When the band of the bend of GeH bonded to Ge and two Si (2 modes per cell) at the reacting site before the step Si-H* + Hf(NEtMe)4 → Si-Hf(NEtMe)3* + HNEtMe on Si0.5Ge0.5(100)-(2×1), with one H on each dimer atom (1.2 nm² cell) is calculated with DFT-PBEsol (remark: not checked against measurements; one random arrangement of the alloy), the infrared intensity (per cell, field normal to the surface) is 0.2 km/mol. We ran r2SCAN with semicore states on an O atom (bonded to 1 In and 3 Zn at 1.95 to 2.25 Å) in amorphous 3:2:1 indium-gallium-zinc oxide (defect-free, melt-quenched sample 7) (remark: such values missed their lab check; a learned potential made the glass; the sign means little, as η is near 1) and found that its quadrupole coupling C_Q of ¹⁷O is -2.03 MHz. When the reaction Rh(acac)(cod)* → Rh(cyclo[CCH2CH2CHCHCH2CH2CH])(acac)* + H* on Rh(100) (acac: acetylacetonate, cod: 1,5-cyclooctadiene) is calculated with optB88-vdW//rev-vdW-DF2 (remark: the same calculation in rev-vdW-DF2 missed its lab check), the activation barrier from the adsorbed reactant is 0.17 eV and the energy of the transition state relative to the gas-phase reactant is -3.07 eV. We ran r2SCAN ΔSCF on a W atom (bonded to 1 H at 1.85 Å and 10 W at 2.70 to 3.24 Å; bonded to the added H; 3.1 Å into the electrode from the electrode's outer plane that the polarization points towards) at interstitial H (3.0 Å into the electrode from the electrode's outer plane that the polarization points towards) in a stack of o-phase Hf0.5Zr0.5O2 with W(001) top and bottom electrodes (remark: atoms' shifts narrowly missed their lab check; one small model of the interface) and found that its core-level W 4f7/2 binding energy (from the Fermi level, calibrated to one measured line) is 31.06 eV and its core-level W 4f binding-energy shift (relative to the mean line inside the electrode without the defect) is 0.09 eV. When Al(N(CH3)2)3 adsorbed on Al-terminated RuAl(100) precovered with 14.9 Al per nm² (1.61 nm² of surface per periodic cell) is calculated with rev-vdW-DF2 (remark: the surface itself rearranges; the layer is metastable), the net Bader charge on the adsorbate is -0.40 e, the work function change on adsorption is -0.62 eV and the highest harmonic wavenumber of the adsorbate is 3041 cm-1. We ran HSE06-D3(BJ) on r2SCAN+rVV10 geometries on a bilayer of GaSe-type In2SeTe (Se-In-In-Te from the bottom) sliding from AbbA BccB to AbbA CaaC stacking (sites lettered from the bottom, anions in capitals) (remark: not checked against measurements) and found that its change in the electrostatic potential step (vacuum above minus below) is 13.5 mV and its switchable 2D polarization (half the magnitude of the change in the vertical dipole per area) is 0.060 pC/m. When Ir(100) with adsorbed CHCOH is calculated with detailed balance with unit sticking on optB88-vdW//rev-vdW-DF2 (remark: the same calculation in rev-vdW-DF2 missed its lab check on binding energies), the log10 of the desorption rate constant in s⁻¹ (200 °C) is -26.1, the log10 of the desorption rate constant in s⁻¹ (300 °C) is -18.3 and the log10 of the desorption rate constant in s⁻¹ (400 °C) is -12.9. We ran PBEsol ΔSCF on r2SCAN+rVV10 geometries on an I atom (bonded to Ga of the surface) of reacted SiH2I2 (split into H2ISi (on As) and I (on Ga)) on clean (110)-oriented GaAs surface (surface coverage 0.74 nm⁻²) (remark: not checked against measurements; other products may be lower) and found that its core-level I 3d5/2 binding-energy shift (relative to I bonded to Si in gaseous SiH2I2) is -2.70 eV. We ran rev-vdW-DF2 on the decomposition of surface-bound CHCCHCHC to surface-bound CCHCHC and CH on aluminum-terminated Ni2Al3(10-11) and found that its C-C distance in the transition state (breaking bond) is 2.08 Å, its magnitude of the transition state's imaginary frequency (rigid slab) is 304 cm-1, its net Bader charge on the adsorbate in the transition state is -5.24 e and its zero-point correction to the forward barrier is -0.06 eV. We ran ωB97M-V/SMD//B3LYP-D4 with no outer waters on the aqueous conversion of [Mn(NH3)5(H2O)]³⁺ (octahedral, quintet) to [Mn(NH3)5]³⁺ (square pyramidal, quintet) (atom balance closed with H2O(liq)) (remark: not checked against measurements) and found that its standard Gibbs energy change at 25 °C is 26.2 kJ/mol. We ran HSE06 on r2SCAN+rVV10 geometries on Pca2₁ ZrO2 with Mg on 6.25% and Nb on 12.5% of the cation sites (unstressed, a single quasi-random Zr26Nb4Mg2O64 supercell, uniform P reversal in which polar and spacer layers trade places) (remark: not checked against measurements; the band's highest image may be no saddle; may be too low, as this method's own top may lie elsewhere; another path to the same state is lower) and found that its switching barrier is 22.3 meV per formula unit. We ran r2SCAN-D4/SMD//B3LYP-D4 with no outer waters on the aqueous conversion of [Fe(NH2OH)2(H2O)4]²⁺ (octahedral, quintet, ligand bound by 1 O on N and 1 amine N, protonated at O on N and amine N) to [Fe(NH2OH)2(H2O)4]²⁺ (octahedral, quintet, ligand bound by 2 O on N, protonated at amine N ×2) (ligand, in any protonation state: hydroxylamine) (remark: not checked against measurements) and found that its standard Gibbs energy change at 25 °C is 8.6 kJ/mol. We ran DFT-HSE06 on the Bi–vacancy pair (E center) in Si (charge -1, spin 1, about C3v symmetry, nucleus: Si with 4 Si at 2.36 to 2.37 Å, 3.92 Å from the atom with the most spin, mean of 6 alike) and found that its net spin on the atom (in its Voronoi cell) is 0.029 electrons, its net s spin on the atom (in its PAW sphere) is 0.002 electrons, its net p spin on the atom (in its PAW sphere) is 0.011 electrons and its net d spin on the atom (in its PAW sphere) is 0.001 electrons. We ran DD-r2SCAN on a defect pair of a Nb atom occupying a Hf lattice site and H in an interstitial position in monoclinic HfO2 (lowest-energy configuration for each charge state) (remark: the supercell may bias an open shell's anisotropy; not checked against measurements) and found that its lowest principal value of the elastic dipole (positive if it expands the crystal) (charge +1, Fermi level at the valence band top) is -4.3 eV, its middle principal value of the elastic dipole (positive if it expands the crystal) (charge +1, Fermi level at the valence band top) is -2.5 eV and its highest principal value of the elastic dipole (positive if it expands the crystal) (charge +1, Fermi level at the valence band top) is 2.6 eV. When the etch step (*C)3Si• + CF4(g) → (*C)3SiF + CF3(g) (the dangling bond taking F from CF4) on SiC (4H polytype, (0001) surface, each top Si singly H-terminated) (computational cell spanning 0.98 nm² in the surface plane) is calculated with r2SCAN+rVV10 (remark: this method missed its lab check on barriers; on the hexagonally stacked one of this polytype's two terraces; semilocal DFT tends to lower or remove radicals' barriers), the activation barrier (from the adsorbed state) is 1.09 eV, the transition-state energy (relative to the separated reactants) is 0.95 eV and the reverse barrier (from the adsorbed products) is 2.25 eV. When the reaction Ru(C6H6)(chd)* → Ru(C6H6)* + chd* on Ru(0001) precovered with 3.8 NH per nm² (1.59 nm² cell, chd: 1,3-cyclohexadiene) is calculated with optB88-vdW//rev-vdW-DF2 (remark: the same calculation in rev-vdW-DF2 missed its lab check on clean surfaces' barriers; only an estimate, as no saddle converged), the activation barrier from the adsorbed reactant is 4.07 eV and the energy of the transition state relative to the gas-phase reactant is 3.02 eV.